Simulation summary

At the r²SCAN level, the (1 1 0) surface plane of Sr3La(CN2)2F5 [No. 8] shows a surface energy per unit area of 0.74 J m-2. According to r2SCAN+rVV10, the (100) surface of CaBiO2Cl [P21/m] has a surface energy per unit area of 0.47 J m-2. At the r²SCAN level, the (110) surface of CaMgCd2S4 [Pc] shows a surface energy per unit area of 0.49 J m-2. According to r2SCAN+U+rVV10, the (010) surface of CaCuGe2O6 [C2/c] has a surface energy per unit area of 0.99 J m-2. At the r2SCAN+rVV10 level, the (0001) surface plane of ZnTi4Se8I [No. 160] shows a surface energy per unit area of 0.06 J m-2. According to r²SCAN, the (1 0 1) surface plane of Pt7Ge [No. 121] has a surface energy per unit area of 1.45 J m-2. According to r²SCAN, the (010) surface of BaPb3Co5Mn3F24 [P1] (remark: may be polar) has a surface energy per unit area of 0.41 J m-2. At the r2SCAN+rVV10 level, the (0001) surface plane of In2SbSe2 [No. 166] shows a surface energy per unit area of 0.13 J m-2. According to r2SCAN+rVV10, the (211) surface of Tl4BrCl3 [Im-3m] has a surface energy per unit area of 0.30 J m-2. According to r²SCAN, the (31-1) surface of GaAl2N3 [Cc] has a surface energy per unit area of 2.24 J m-2. At the r²SCAN level, the (1 5 0) surface plane of Li2HgAl2S5 [No. 8] shows a surface energy per unit area of 0.53 J m-2. At the r2SCAN+rVV10 level, the (2 0 -1) surface plane of La3SnSb4S12 [No. 1] (remark: may be polar) shows a surface energy per unit area of 0.53 J m-2. According to r2SCAN+rVV10, the (1 0 0) surface plane of Li4ZnGa2SnO8 [No. 96] has a surface energy per unit area of 1.05 J m-2. At the r²SCAN level, the (1 1 1) surface plane of LuSc2WRu4 [No. 123] shows a surface energy per unit area of 2.43 J m-2. At the r2SCAN+D4 level, the (0001) surface plane of 1T-tantalum diselenide shows a surface energy per unit area of 0.16 J m-2. At the r2SCAN+rVV10 level, the (201) surface of Dy15Mg2I16Cl31 [P1] shows a surface energy per unit area of 0.12 J m-2. According to r²SCAN, the (1 1 0) surface plane of gamma-titanium aluminide has a surface energy per unit area of 1.69 J m-2. At the r²SCAN level, the (1 0 2) surface plane of TaNb [No. 131] shows a surface energy per unit area of 2.38 J m-2. According to r²SCAN, the (20-21) surface plane of Mo5N3 [No. 194] has a surface energy per unit area of 2.66 J m-2. According to r²SCAN, the (0 1 -1) surface plane of Zr24GeO47 [No. 1] has a surface energy per unit area of 1.29 J m-2. At the r²SCAN level, the (1 0 1) surface plane of Al2SF4 [No. 86] shows a surface energy per unit area of 0.48 J m-2. According to r²SCAN, the (0001) surface of K2MgSn [P63/mmc] has a surface energy per unit area of 0.10 J m-2. At the r²SCAN level, the (01-11) surface plane of Ca10(O2)(PO4)6 [No. 147] shows a surface energy per unit area of 1.02 J m-2. According to r²SCAN, the (102) surface of MoSi2 [Pnma] has a surface energy per unit area of 2.13 J m-2. At the r2SCAN+rVV10 level, the (1 0 0) surface plane of BaSb2Te4 [No. 12] shows a surface energy per unit area of 0.28 J m-2. According to r²SCAN, the (1 2 1) surface plane of CaNd3Ru4O12 [No. 6] has a surface energy per unit area of 1.49 J m-2. According to r²SCAN, the (01-15) surface of Ca2AlSbO6 [R-3] (remark: may be polar) has a surface energy per unit area of 1.51 J m-2. At the r²SCAN level, the (421) surface of Co5Ni2 [C2/m] shows a surface energy per unit area of 2.63 J m-2. At the r²SCAN level, the (0 0 1) surface plane of Cu2SiO3 [No. 15] shows a surface energy per unit area of 0.71 J m-2. According to r²SCAN, the (33-2) surface of TaMo5N9 [Cm] has a surface energy per unit area of 2.04 J m-2. According to r²SCAN, the (0 1 1) surface plane of Ni3Os2Al6 [No. 71] (spin-paired calculation) has a surface energy per unit area of 2.02 J m-2. According to r²SCAN, the (311) surface of BeAlB3O7 [C2221] has a surface energy per unit area of 1.27 J m-2.